When rhombohedral LaRhPt2 (space group R-3m) is calculated with DFT-r2SCAN, the first-neighbor distance r(Rh–Pt) is 2.67 Å, the first-neighbor distance r(La–Pt) is 3.12 Å and the first-neighbor distance r(La–Rh) is 3.12 Å.
When tetragonal Cu2PdSiS4 (space group I-42m) is calculated with DFT-r2SCAN, the ε1 at 633 nm is 0.87 and the imaginary dielectric function ε2(633 nm) is 1.4.
We ran DFT-r2SCAN on orthorhombic Cr2B (space group Pnma) and found that its spectral position of the reflectivity minimum is 530 nm and its reflectivity at the dip wavelength is 53 %.
When tetragonal Sc2Rh5GaB2 (space group P4/mbm) is calculated with DFT-r2SCAN, the main component Vzz of the EFG tensor at Sc is -1.95 ×10²¹ V/m², the EFG asymmetry (Sc) is 0.30, the absolute value of the nuclear quadrupole coupling constant of scandium is 10.3 MHz, the highest Sc NQR frequency is 2.20 MHz, the main component Vzz of the EFG tensor at Ga is 5.39 ×10²¹ V/m² and the EFG asymmetry (Ga) is 0.00.
When orthorhombic PdSn3 (space group Cmce) is calculated with DFT-r2SCAN, the imaginary part of the interband dielectric function at 3 eV is 15 and the imaginary part of the interband dielectric function at 5 eV is 5.5.
When tetragonal Sr2MgRh3As4 (space group P-4m2) is calculated with DFT-r2SCAN, the bare Drude plasma energy is 4.00 eV, the minimum Drude plasma frequency over polarization directions is 2.27 eV, the first (lowest) plasmon energy is 15.82 eV, the plasmonic FOM (−Re ε/Im ε) at 633 nm is 0.69, the percentage of solar radiation absorbed by an opaque slab is 43 % and the visible light transmission (VLT) through a 10 nm film is 55 %.
When tetragonal Sr2RuRhGe2 (space group P-4m2) is calculated with DFT-r2SCAN, the Ge 4p PDOS per atom integrated over occupied states is 3.2 and the occupied Ge 4p band centre relative to EF is -3.11 eV.
We ran DFT-r2SCAN on Ba3NdIrO6 (space group R-3c) and found that its n-type DOS effective mass is 2.4 m_e, its electron effective density of states (Nc) at room temperature is 9.3e+19 cm⁻³, its spacing of the two lowest CBs is 0.43 eV, its valence-band hole effective mass is 4.6 m_e, its DOS effective mass m*_DOS (holes) is 8.0 m_e and its effective density of states in the valence band at room temperature is 5.7e+20 cm⁻³.
When triclinic C15H15BrN2O3 (space group P-1) is calculated with r²SCAN+rVV10, the first-neighbor distance r(C–H) is 1.08 Å, the first-neighbor distance r(C–O) is 1.22 Å, the shortest C–C distance is 1.35 Å, the first-neighbor distance r(C–N) is 1.36 Å and the first-neighbor distance r(C–Br) is 1.90 Å.
We ran DFT-r2SCAN on hexagonal CaAuSb (space group P6_3mc) and found that its abs. cross section per particle volume (small sphere in water, 400–700 nm) is 11 μm²/μm³ and its abs. cross section per particle volume (small sphere in water, 700–1350 nm) is 1.7 μm²/μm³.
We ran DFT-r2SCAN on hexagonal GdCo3Ga2 (space group P6/mmm) and found that its Gd 5d projected DOS at the Fermi level (states/eV per Gd atom) is 0.36, its Gd 4f projected DOS at the Fermi level (states/eV per Gd atom) is 0.029, its Co 3d projected DOS at the Fermi level (states/eV per Co atom) is 0.84, its Ga 4s projected DOS at the Fermi level (states/eV per Ga atom) is 0.020 and its Ga 4p projected DOS at the Fermi level (states/eV per Ga atom) is 0.29.
When K3PmDy2Se6 (space group C2/m) is calculated with r²SCAN+rVV10, the energy offset between the first and second valence bands is 0.00 eV.